SrCrO4 (I41/a), at 300 K
functional: DFT-r2SCAN
100 × F_cubic/F_harmonic at classical thermal displacements: 14
percentage contribution of four-phonon processes to the scattering of heat-carrying phonons: 13
100 × κC/(κP + κC): 12

Bi2Mn2Ba2O (P6_3/mmc), T = 600 K
functional: r2SCAN+rVV10
100 × F_cubic/F_harmonic at classical thermal displacements: 30
percentage contribution of four-phonon processes to the scattering of heat-carrying phonons: 18
100 × κC/(κP + κC): 8

Al2Ba3N4 (Pnna), T = 300 K
functional: DFT-r2SCAN
100 × F_cubic/F_harmonic at classical thermal displacements: 15
percentage contribution of four-phonon processes to the scattering of heat-carrying phonons: 6
100 × κC/(κP + κC): 16

PbFCl-type SrClF, T = 600 K
functional: DFT-r2SCAN
100 × F_cubic/F_harmonic at classical thermal displacements: 26
percentage contribution of four-phonon processes to the scattering of heat-carrying phonons: 17
100 × κC/(κP + κC): 13

InMnLa3S7 (P6_3), T = 600 K
functional: DFT-r2SCAN
100 × F_cubic/F_harmonic at classical thermal displacements: 27
percentage contribution of four-phonon processes to the scattering of heat-carrying phonons: 10
100 × κC/(κP + κC): 34

BaGeAs2O8 (C2/m), T = 300 K
functional: DFT-r2SCAN
100 × F_cubic/F_harmonic at classical thermal displacements: 14
percentage contribution of four-phonon processes to the scattering of heat-carrying phonons: 17
100 × κC/(κP + κC): 11

Co2MnSn (Fm-3m), at 300 K
functional: DFT-r2SCAN
100 × F_cubic/F_harmonic at classical thermal displacements: 15
percentage contribution of four-phonon processes to the scattering of heat-carrying phonons: 9
100 × κC/(κP + κC): 2

Nd2WO6 (P212121), at 300 K
functional: DFT-r2SCAN
100 × F_cubic/F_harmonic at classical thermal displacements: 15
percentage contribution of four-phonon processes to the scattering of heat-carrying phonons: 4
100 × κC/(κP + κC): 13